DFT results

When Ca3Mg3In2 (P-62m, hexagonal) is calculated with GGA-PBEsol, the V/N is 28.5 A^3/atom.
When HfZrCo2As2 (P-4m2) is calculated with r²SCAN, the V/N is 16.1 A^3/atom.